Task: estimate the r2SCAN+rVV10 result for the etch step (*O)3SiF + HF(g) + NH3(g) → (*O)2SiF2 + *OH + NH3(g) (HF breaking the Si-O back bond, with NH3 as the proton's relay) on α-cristobalite SiO2(101) with 4.9 F per nm² (1.63 nm² cell).
Answer: change in supercell dipole along the outward surface normal, from the pre-reaction surface to the post-reaction surface free of gaseous products 0.08 e Å

Q: What does r2SCAN+rVV10 give for the etch step (*Si)Si(OH)3 + H2O2(g) → *Si(OH) + Si(OH)4(g) (H2O2 breaking the last Si-Si back bond; once the site has reacted with 2 H2O) on hydrogen-terminated silicon (111) with one Si-H bond per top-layer atom (computational cell spanning 1.15 nm² in the surface plane) (remark: may include the relief of strain in an etched pit)?
A: The change in supercell dipole along the outward surface normal, from the pre-reaction surface to the post-reaction surface free of gaseous products is -0.15 e Å.